Computed values

a free-standing (010) film of 6 cation layers cut from polar orthorhombic (Pca21) HfO2, polar axis c, with 1 × (O added as a peroxide) on each face per 26 Å² cell; r2SCAN+rVV10 (remark: not checked against measurements); mean bond length of O bound to 2 cations (at the surface): 2.03 Å; mean Bader charge of O bound to 2 cations (at the surface): -1.25 e; mean bond length of O bound to 3 cations (at the surface): 2.09 Å; mean Bader charge of O bound to 3 cations (at the surface): -1.31 e; mean bond length of O bound to 4 cations (at the surface): 2.19 Å; mean Bader charge of O bound to 4 cations (at the surface): -1.33 e
Ir(211) with adsorbed CHCCCHCHC; rev-vdW-DF2; net Bader charge on the adsorbate: -0.75 e; work function change on adsorption (one adsorbate per 1.09 nm²): -0.71 eV; highest harmonic wavenumber of the adsorbate: 3095 cm-1